Simulation summary

Co2O3 in C2/m, no spin; r²SCAN+U+rVV10; ρ_calc 6.08 g cm⁻³; vs lab value: Co2O3 (phase not stated): density 5.18 g/cm³ (given as specific gravity)
MgAl4As4Te in Pca21; r²SCAN+rVV10; bulk modulus 66 GPa
BN in P63/mmc; HSE; magnetic moment per atom 0.00 μB per atom
IrPtGe2 in P21/m; r²SCAN; rigidity modulus 81 GPa; Young's modulus 212 GPa